First-principles data

Crystal	System	Method	Remark	Intrinsic coercive field from the path's steepest slope (forward) [MV/cm]	Intrinsic coercive field from the path's steepest slope (backward) [MV/cm]
Te-alloyed polar Pca2₁ HfO2 with Te on 12.5% of cation sites	zero stress, one Hf28Te4O64 SQS supercell, coherent switching path through the t-phase	r2SCAN+rVV10	this method missed its lab check; the tetragonal structure is distorted; real films switch at far lower fields	34.8	23.3
Hf0.25Zr0.75O2 in the polar orthorhombic phase (space group Pca2_1, No. 29) with uncompensated V_O on 3.12% of O sites	0 GPa, one Zr24Hf8O62 quasirandom supercell, spatially uniform +P to −P switching, cross-plane oxygen motion through Pbcm	LDA	the same calculation in r2SCAN+rVV10 missed its lab check; real films switch at far lower fields	13.5	13.1
polar orthorhombic Hf0.5Zr0.5O2 (space group 29) with cation-site Y at 6.25% and compensating O vacancies on 1.56% of the O sublattice	biaxially strained (+3%) (001) film, single Hf15Zr15Y2O63 SQS, coherent polarization reversal, O-crossing path through Pbcm (cation planes traversed)	LDA	the same calculation in r2SCAN+rVV10 missed its lab check; real films switch at far lower fields	15.7	14.7
wurtzite Ga0.75Sc0.25N with Y on 16.7% of the cation sites	stress-free, one quasi-random Ga28Sc12Y8N48 cell, uniform polarization reversal through the layered hexagonal structure	LDA	the same calculation in r2SCAN+rVV10 missed its lab check; real films switch at far lower fields	14.7	15.6
wurtzite AlN with 4.17% B on the cation sublattice	zero external stress, single Al46B2N48 SQS cell, concerted ferroelectric switching via layered hexagonal geometry	r²SCAN	the same calculation in r2SCAN+rVV10 missed its lab check; real films switch at far lower fields	34.0	34.0
polar orthorhombic (Pca21) ZrO2 with Ga on 6.25% of the cation sites and Nb on 6.25% of the cation sites	stress-free, one quasi-random Zr28Ga2Nb2O64 cell, uniform polarization reversal with oxygen crossing the cation planes, through Pbcm	LDA	the same calculation in r2SCAN+rVV10 missed its lab check; real films switch at far lower fields	13.3	11.8
polar orthorhombic ZrO2 (space group 29) with cation-site Sr at 3.12% and compensating O vacancies on 1.56% of the O sublattice	biaxially strained (-2%) (111) film, single Zr31SrO63 SQS, coherent polarization reversal through the tetragonal structure	r²SCAN	the same calculation in r2SCAN+rVV10 missed its lab check; real films switch at far lower fields	8.4	7.6
Sn-alloyed polar Pca2₁ HfO2 with Sn on 6.25% of cation sites	zero stress, one Hf30Sn2O64 SQS supercell, coherent switching path through the t-phase	PBEsol	the same calculation in r2SCAN+rVV10 missed its lab check; real films switch at far lower fields	16.4	21.5